Simulation summary

We ran r2SCAN+rVV10 on the reaction O-Fe(C5H5)* + H2S → O-Fe(SH)* + CpH (co-reactant's ligand exchange; following O-H* + FeCp2 → O-Fe(C5H5)* + CpH; the grafted Fe is bonded to one O and one OH of the surface) on α-cristobalite SiO2(101) with 4.9 single silanols per nm² (1.63 nm² cell) (remark: not checked against measurements) and found that its adsorption energy prior to reaction, negative for binding is -0.55 eV, its energy of reaction between isolated reactants and isolated products is 0.18 eV, its reaction energy for the lowest-energy site found, between separated reactants and separated products is 0.06 eV, its pre-desorption reaction energy, from separated reactants to adsorbed products is -0.93 eV and its ΔE_des of the gaseous product is 1.10 eV.